Q: What does ωB97M-V/SMD//B3LYP-D4 give for the aqueous cleavage of the Si-Cl bond of Si(SiH3)3-Cl (a cluster model of silicon after a halogen's etch) by acid hydrolysis with H3O⁺ (6 further explicit waters, etchant at 1 mol/L, direct path with no adduct) (remark: this method missed its lab check; probably too high, as the hydronium must stay beside the bond)?
A: The gas-phase electronic part of the Gibbs energy barrier at 25 °C is 151.8 kJ/mol, the continuum solvation part of the Gibbs energy barrier at 25 °C is -160.8 kJ/mol, the zero-point part of the Gibbs energy barrier at 25 °C is 1.5 kJ/mol, the thermal enthalpy part of the Gibbs energy barrier at 25 °C is -1.1 kJ/mol and the entropic (-TΔS) part of the Gibbs energy barrier at 25 °C is 56.0 kJ/mol.

Q: What does ωB97M-V/SMD//B3LYP-D4 give for H2O2/HCl oxidation of the Ge-H bond in the germanium cluster model GeH2(GeH3)-H, in water (microsolvated by 3 additional waters, 1 M etchant with its components preassociated, oxidation in a single step) (remark: this method missed its lab check; B3LYP-D4 and ωB97M-V disagree, so the saddle may be misplaced; probably too high, as this functional overestimates saddles with a long O-O bond; ωB97M-V's barriers for Ge and SiGe are far above those from measured etch rates)?
A: The gas-phase electronic part of the Gibbs energy barrier at 25 °C is 78.3 kJ/mol, the continuum solvation part of the Gibbs energy barrier at 25 °C is 11.7 kJ/mol, the zero-point part of the Gibbs energy barrier at 25 °C is -6.4 kJ/mol, the thermal enthalpy part of the Gibbs energy barrier at 25 °C is 2.9 kJ/mol and the entropic (-TΔS) part of the Gibbs energy barrier at 25 °C is 42.7 kJ/mol.

Q: What does ωB97M-V/SMD//B3LYP-D4 give for the aqueous cleavage of the Ge-N bond of Ge(OH)3-NHGeH3 (a cluster model of germanium oxynitride) by water (+3 explicit H2O, pure H2O, associative) (remark: this method missed its lab check)?
A: The gas-phase electronic part of the Gibbs energy barrier at 25 °C is -3.7 kJ/mol, the continuum solvation part of the Gibbs energy barrier at 25 °C is 1.8 kJ/mol, the zero-point part of the Gibbs energy barrier at 25 °C is 5.6 kJ/mol, the thermal enthalpy part of the Gibbs energy barrier at 25 °C is -5.2 kJ/mol and the entropic (-TΔS) part of the Gibbs energy barrier at 25 °C is 55.5 kJ/mol.

Task: estimate the ωB97M-V/SMD//B3LYP-D4 result for the aqueous-phase hydrolysis of the Sc-O linkage by H3O⁺ in the Sc(OH)2(H2O)-OSc(OH)2(H2O) cluster representing Sc2O3 (3 additional explicit water molecules, 1 M etchant, hydrolysis) (remark: this method missed its lab check; the metal has fewer neighbors than in many solids, so may react far more easily than its film; the metal may hold too few waters; ωB97M-V's barriers on metals are below measured ones; forms with a further bridge, which can be much lower, were left out).
Answer: gas-phase electronic part of the Gibbs energy barrier at 25 °C 28.8 kJ/mol, continuum solvation part of the Gibbs energy barrier at 25 °C 16.4 kJ/mol, zero-point part of the Gibbs energy barrier at 25 °C -0.8 kJ/mol, thermal enthalpy part of the Gibbs energy barrier at 25 °C -4.9 kJ/mol and entropic (-TΔS) part of the Gibbs energy barrier at 25 °C 10.4 kJ/mol

Q: What does ωB97M-V/SMD//B3LYP-D4 give for the aqueous cleavage of the Sn-N bond of Sn(OH)3-NHSn(OH)3 (a cluster model of the oxidised surface of a nitride of Sn) by F⁻ (3 further explicit waters, etchant at 1 mol/L, a path on which the metal first binds the new group) (remark: this method missed its lab check; the metal has fewer neighbors than in many solids, so may react far more easily than its film; the metal may hold too few waters; ωB97M-V's barriers on metals are below measured ones; forms with a further bridge, which can be much lower, were left out)?
A: The gas-phase electronic part of the Gibbs energy barrier at 25 °C is 56.1 kJ/mol, the continuum solvation part of the Gibbs energy barrier at 25 °C is 10.2 kJ/mol, the zero-point part of the Gibbs energy barrier at 25 °C is -1.7 kJ/mol and the entropic (-TΔS) part of the Gibbs energy barrier at 25 °C is 1.9 kJ/mol.

Task: estimate the ωB97M-V/SMD//B3LYP-D4 result for the aqueous oxidation of the Si-Si bond of SiF2-Si on an edge of a ten-atom cage cut from silicon and capped with H, as on a (100) face (a cluster model of silicon) by H2O2 with F⁻ (3 further explicit waters, etchant at 1 mol/L, its parts already together, multistep oxidation) (remark: this method missed its lab check; a lower path may exist).
Answer: gas-phase electronic part of the Gibbs energy barrier at 25 °C 98.4 kJ/mol, continuum solvation part of the Gibbs energy barrier at 25 °C -20.7 kJ/mol, zero-point part of the Gibbs energy barrier at 25 °C -10.6 kJ/mol, thermal enthalpy part of the Gibbs energy barrier at 25 °C -0.4 kJ/mol and entropic (-TΔS) part of the Gibbs energy barrier at 25 °C -0.3 kJ/mol

Task: estimate the ωB97M-V/SMD//B3LYP-D4 result for aqueous Zr-O scission with HF2⁻ as the etching species (Zr(OH)3-OZr(OH)3 cluster for ZrO2) (plus 2 explicit H2O, etchant conc. 1 M, route beginning with attachment of the incoming group to the metal) (remark: this method missed its lab check; the metal has fewer neighbors than in many solids, so may react far more easily than its film; the metal may hold too few waters; ωB97M-V's barriers on metals are below measured ones; forms with a further bridge, which can be much lower, were left out).
Answer: gas-phase electronic part of the Gibbs energy barrier at 25 °C 29.2 kJ/mol, continuum solvation part of the Gibbs energy barrier at 25 °C 27.1 kJ/mol, zero-point part of the Gibbs energy barrier at 25 °C 2.0 kJ/mol, thermal enthalpy part of the Gibbs energy barrier at 25 °C -3.1 kJ/mol and entropic (-TΔS) part of the Gibbs energy barrier at 25 °C 6.0 kJ/mol

Task: estimate the ωB97M-V/SMD//B3LYP-D4 result for the reaction of aqueous OH⁻ and N(CH3)4⁺ with Si(SiH3)2F-H that breaks its Si-H bond (a cluster representing silicon) (microsolvated by 3 additional H2O, c(preassociated etchant) = 1 mol/L, associative path) (remark: this method missed its lab check).
Answer: gas-phase electronic part of the Gibbs energy barrier at 25 °C 74.0 kJ/mol, continuum solvation part of the Gibbs energy barrier at 25 °C -8.1 kJ/mol, zero-point part of the Gibbs energy barrier at 25 °C -14.6 kJ/mol, thermal enthalpy part of the Gibbs energy barrier at 25 °C -3.2 kJ/mol and entropic (-TΔS) part of the Gibbs energy barrier at 25 °C 5.0 kJ/mol

Task: estimate the ωB97M-V/SMD//B3LYP-D4 result for Si-Si bond cleavage in SiF3-SiH(SiH3)2 (a cluster model of silicon) by F⁻ in aqueous solution (associative pathway, 3 additional explicit waters, etchant concentration 1 mol/L) (remark: this method missed its lab check).
Answer: gas-phase electronic part of the Gibbs energy barrier at 25 °C 53.1 kJ/mol, continuum solvation part of the Gibbs energy barrier at 25 °C -3.9 kJ/mol, zero-point part of the Gibbs energy barrier at 25 °C -0.7 kJ/mol, thermal enthalpy part of the Gibbs energy barrier at 25 °C -5.5 kJ/mol and entropic (-TΔS) part of the Gibbs energy barrier at 25 °C 10.8 kJ/mol

Task: estimate the ωB97M-V/SMD//B3LYP-D4 result for the oxidation of the Ge–Si bond in Ge(SiH3)(OH)2-SiH3 (a cluster model of SiGe) by aqueous H2O2 in the presence of NH3 (+3 explicit H2O, [preassociated etchant] = 1 M, stepwise oxidation) (remark: this method missed its lab check; ωB97M-V's barriers for Ge and SiGe are far above those from measured etch rates).
Answer: gas-phase electronic part of the Gibbs energy barrier at 25 °C -21.3 kJ/mol, continuum solvation part of the Gibbs energy barrier at 25 °C -2.6 kJ/mol, zero-point part of the Gibbs energy barrier at 25 °C 12.0 kJ/mol and thermal enthalpy part of the Gibbs energy barrier at 25 °C -2.9 kJ/mol

Q: What does ωB97M-V/SMD//B3LYP-D4 give for the aqueous-phase hydrolysis of the Ge-O linkage by water in the Ge(SiH3)3-OH cluster representing SiGe (adduct-free direct route in pure H₂O, 3 explicit waters in addition to the reactants) (remark: this method missed its lab check)?
A: The gas-phase electronic part of the Gibbs energy barrier at 25 °C is 70.3 kJ/mol, the continuum solvation part of the Gibbs energy barrier at 25 °C is -5.6 kJ/mol, the zero-point part of the Gibbs energy barrier at 25 °C is -3.7 kJ/mol, the thermal enthalpy part of the Gibbs energy barrier at 25 °C is -2.4 kJ/mol and the entropic (-TΔS) part of the Gibbs energy barrier at 25 °C is 48.8 kJ/mol.

Q: What does ωB97M-V/SMD//B3LYP-D4 give for Zr-N scission by HCl at an oxidized Zr nitride surface (aqueous, cluster model Zr(OH)3-NH2) (pathway with the new ligand coordinating to the metal first, 3 additional explicit waters, preformed etchant complex at 1 mol/L) (remark: this method missed its lab check; the metal has fewer neighbors than in many solids, so may react far more easily than its film; the metal may hold too few waters; ωB97M-V's barriers on metals are below measured ones)?
A: The gas-phase electronic part of the Gibbs energy barrier at 25 °C is -17.6 kJ/mol, the continuum solvation part of the Gibbs energy barrier at 25 °C is 62.4 kJ/mol and the entropic (-TΔS) part of the Gibbs energy barrier at 25 °C is 6.1 kJ/mol.

Q: What does ωB97M-V/SMD//B3LYP-D4 give for the aqueous oxidation of the Cd-S bond of Cd(OH)(H2O)2-SH (a cluster model of CdS) by H2O2 (3 further explicit waters, etchant at 1 mol/L, multistep oxidation) (remark: this method missed its lab check; probably too high, as this functional overestimates saddles with a long O-O bond; the metal has fewer neighbors than in many solids, so may react far more easily than its film; the metal may hold too few waters; ωB97M-V's barriers on metals are below measured ones)?
A: The gas-phase electronic part of the Gibbs energy barrier at 25 °C is 139.1 kJ/mol, the continuum solvation part of the Gibbs energy barrier at 25 °C is -9.2 kJ/mol, the zero-point part of the Gibbs energy barrier at 25 °C is -8.2 kJ/mol, the thermal enthalpy part of the Gibbs energy barrier at 25 °C is -0.6 kJ/mol and the entropic (-TΔS) part of the Gibbs energy barrier at 25 °C is 2.6 kJ/mol.

Task: estimate the ωB97M-V/SMD//B3LYP-D4 result for the aqueous cleavage of the Ge-Ge bond of GeH3-GeH3 (a cluster model of germanium) by water (helped by NH3) (1 M etchant, +3 explicit H2O, direct reaction, no adduct formed) (remark: this method missed its lab check; ωB97M-V's barriers for Ge and SiGe are far above those from measured etch rates).
Answer: gas-phase electronic part of the Gibbs energy barrier at 25 °C 98.9 kJ/mol, continuum solvation part of the Gibbs energy barrier at 25 °C -2.8 kJ/mol, zero-point part of the Gibbs energy barrier at 25 °C -7.3 kJ/mol, thermal enthalpy part of the Gibbs energy barrier at 25 °C -0.8 kJ/mol and entropic (-TΔS) part of the Gibbs energy barrier at 25 °C 51.0 kJ/mol

Q: What does ωB97M-V/SMD//B3LYP-D4 give for the aqueous cleavage of the Si-O bond of SiH(GeH3)2-OH (a cluster model of SiGe) by acid hydrolysis with H3O⁺ (3 further explicit waters, etchant at 1 mol/L, associative path) (remark: this method missed its lab check; probably too high, as the hydronium must stay beside the bond)?
A: The gas-phase electronic part of the Gibbs energy barrier at 25 °C is -41.0 kJ/mol, the continuum solvation part of the Gibbs energy barrier at 25 °C is 35.9 kJ/mol, the zero-point part of the Gibbs energy barrier at 25 °C is 4.2 kJ/mol, the thermal enthalpy part of the Gibbs energy barrier at 25 °C is -2.0 kJ/mol and the entropic (-TΔS) part of the Gibbs energy barrier at 25 °C is 57.2 kJ/mol.

Q: What does ωB97M-V/SMD//B3LYP-D4 give for Ge–O bond cleavage in Ge(OH)3-OSiH3 (a cluster model of SiGe oxide) by HF in aqueous solution (associative pathway, 6 additional explicit waters, etchant concentration 1 mol/L) (remark: this method missed its lab check)?
A: The gas-phase electronic part of the Gibbs energy barrier at 25 °C is -65.0 kJ/mol, the continuum solvation part of the Gibbs energy barrier at 25 °C is 22.2 kJ/mol, the zero-point part of the Gibbs energy barrier at 25 °C is 17.2 kJ/mol, the thermal enthalpy part of the Gibbs energy barrier at 25 °C is -4.9 kJ/mol and the entropic (-TΔS) part of the Gibbs energy barrier at 25 °C is 67.4 kJ/mol.